First-principles data

When the (010) surface of Ga2Al3 (space group C2/m) (5.9 Å film) is calculated with SevenNet-l3i5 (machine-learned potential), the surface energy σ is 0.56 J/m2.
We ran rSCAN on the (110) surface of zinc-blende HgSe (space group F-43m) (8.7 Å film) (remark: doubtful: it includes the strain energy of another functional's geometry) and found that its surface energy σ is 0.18 J/m2.
We ran revPBE on an Al₄Ni(001) slab (space group #87) (t_film = 3.9 Å) (remark: doubtful: it includes the strain energy of another functional's geometry) and found that its surface energy σ is 0.88 J/m2.
When a CoNiSi₄(100) slab (space group #12) (t_film = 12.3 Å) is calculated with MACE-MPA-0 (machine-learned potential), the surface energy σ is 1.34 J/m2.
We ran PW91 on the (111) surface of LaB6 (space group Pm-3m) (4.8 Å film) (remark: doubtful: it includes the strain energy of another functional's geometry) and found that its surface energy σ is 1.61 J/m2.
When an Al₄CoRu(112̄0) slab (space group #166) (t_film = 4.0 Å) is calculated with DFT-PBEsol, the surface energy σ is 1.64 J/m2.
When the (010) surface of In2GaAs3 (space group Imm2) (12.6 Å film) is calculated with DFT-PBEsol, the surface energy σ is 0.57 J/m2.
We ran r2SCAN+D4 on the (11-20) surface of CuPt-ordered InGaAs2 (space group R3m) (8.3 Å film) (remark: doubtful: it includes the strain energy of another functional's geometry) and found that its surface energy σ is 0.68 J/m2.
When an ordered ZrSi₁.₅Ge₀.₅(100) slab (space group #5) (t_film = 6.7 Å) is calculated with DFT-PBE, the surface energy σ is 1.59 J/m2.
When a rhombohedral antimony(0001) slab (space group #166) (t_film = 11.0 Å) is calculated with DFT (LDA), the surface energy σ is 0.38 J/m2.
We ran DFT-PBEsol on the (001) surface of γ-TiCu (space group P4/nmm) (11.8 Å film) and found that its surface energy σ is 3.00 J/m2.
We ran DFT-PBE on the (001) surface of W2Mo (space group I4/mmm) (4.7 Å film) and found that its surface energy σ is 4.39 J/m2.
When a zincblende indium nitride(110) slab (t_film = 8.8 Å) is calculated with DFT-PBEsol, the surface energy σ is 1.47 J/m2.
We ran DFT-r2SCAN on an ordered PbS₀.₅Se₀.₂₅Te₀.₂₅(100) slab (space group #12) (t_film = 7.0 Å) and found that its surface energy σ is 0.59 J/m2.
We ran PET-OMAD-S (machine-learned potential) on the (001) surface of MnP-type ZrTe (space group Pnma) (7.0 Å film) and found that its surface energy σ is 0.79 J/m2.
When the (11-20) surface of In3PSb2 (space group P3m1) (6.8 Å film) is calculated with PBE+D3 (remark: doubtful: it includes the strain energy of another functional's geometry), the surface energy σ is 0.53 J/m2.